Calculations on an ordered substitutional alloy with Ru occupying 1/16 of the W sites in W (wolfram) [Im-3m, #229] (uncharged W15Ru ordered cell, symmetry Pm-3m, pulled along [100] under uniaxial stress) with DFT (r2SCAN) yield a strain energy at 1% tensile strain of 1.9 meV/atom, a strain energy at 2.5% tensile strain of 11.8 meV/atom, a strain energy at 5% tensile strain of 44.3 meV/atom, a strain energy at 7.5% tensile strain of 92.5 meV/atom, a strain energy at 10% tensile strain of 151.2 meV/atom and a strain energy at 12.5% tensile strain of 214.6 meV/atom.